* CoSi2 in Fm-3m, Cu randomly substituted for Co, 5.8 defects per 100 lattice sites, i.e. 17% of the Co sublattice: PBEsol typical d_NN(Cu–Cu) 3.78 Å, typical interatomic distance from copper to the closest cobalt atom 3.75 Å, typical interatomic distance from copper to the closest silicon atom 2.35 Å, typical d_NN(Co–Co) 3.76 Å, typical interatomic distance from cobalt to the closest silicon atom 2.26 Å, typical d_NN(Si–Si) 2.62 Å